Formula  Symmetry  System  Functional  Result
molybdenum dinitride  P-6m2  carbon in an interstitial position (C<sub>i</sub>)  DFT (r2SCAN)  volume that one added C atom takes up 11.2 Å³; change of the cell's net moment with one C atom added 0.00 μB
orthorhombic magnesium germanium nitride (010)  Pna2<sub>1</sub>  atoms: as cut  HSE06, as a correction to r²SCAN+rVV10  ionisation energy by HSE06 6.29 eV; electron affinity by HSE06 2.11 eV